Simulation summary

1. MgO, V_O–Ga_Mg, charge +1, atom: Ga with 5 O at 2.13 to 2.22 Å, part of the defect: r²SCAN Ga Bader charge q (ground state) 0.58 e